{"compound": "amorphous InGaZnO4", "system": "O atom (bonded to 1 In, 2 Ga and 1 Zn; 3.14 Å from the defect) at an O vacancy holding one H (charge +1; as H on metal; the missing O was bonded to 1 In, 1 Ga and 2 Zn; nearest metals Ga at 2.0 Å, Zn at 2.2 Å, Zn at 2.4 Å, In at 3.0 Å and Ga at 3.1 Å)", "method": "LAK on r²SCAN geometries", "remark": "such values missed their lab check; a learned potential made the glass; the sign means little, as η is near 1", "quadrupole coupling C_Q of ¹⁷O [MHz]": -1.89}